Computed values

compound; space group; case; theory; remark; enthalpy of formation [eV/atom]
PtNi2; P-3m1; -; DFT (r2SCAN); doubtful: it includes the strain energy of another functional's geometry; -0.01
NaSbTe2; P3m1; -; DFT (PBEsol); -; -0.27
Lu2Sc3N5; Immm; -; DFT (PBEsol); -; -2.07
MnTi3O7; P2_1/m; -; PBE+U; -; -3.22
Nb2CN; Imma; -; PET-OMAD-S (machine-learned potential); -; -0.95
B2 W0.5Mo0.5; -; started as P4/mmm; PET-OMat-S (machine-learned potential); -; -0.01
Ga2B2N3P; Pmm2; -; rev-vdW-DF2; -; -0.09
YScInN3; Imm2; -; PET-OMat-S (machine-learned potential); -; -1.13
LiGe2C4; Amm2; -; DFT (PBE); -; 0.56
C15 HfV2; Fd-3m; -; DFT (r2SCAN); -; 0.06
ordered PdSi0.25Ge0.75; R3; -; DFT (PBE); -; -0.35
BaAlSiH; P3m1; -; vdW-DF-cx; -; -0.58
KYCrO3; Imm2; -; DFT (PBE); "not the ground state; doubtful: it includes the strain energy of another functional's geometry"; -2.11
Cu5AuSn2; Amm2; -; PET-OMat-S (machine-learned potential); -; -0.01
AuInSSe; Pmm2; -; PBE+D3(BJ); -; -0.12
Ta2IrCo5; Amm2; -; DFT (PBE); doubtful: it includes the strain energy of another functional's geometry; -0.28